Simulation summary

Task: estimate the RPBE result for the Si adatom on the Si-terminated (110) surface of C49 TiSi2 (top atoms shifted to the lowest form found in the cut's own cell) (remark: not checked against measurements; its lowest form is Si vacancy plus 2 × Si adatom; may depend on the cell's size; uses lower magnetic states in which it wasn't relaxed; this form of the face wouldn't be stable in equilibrium).
Answer: effective formation energy (against the bulk, stoichiometric crystal at 300 °C) -0.03 eV